compound	symmetry	system	method	distance between Cr and its 4 nearest Ge neighbours [Å]	longitudinal force constant Φ_L(Cr–Ge) for the 4 Ge atoms nearest to Cr [eV/Å²]
diamond-cubic Ge	Fd-3m	Cr on Ge's site, neutral, 2 unpaired electrons	r²SCAN	2.45	6.8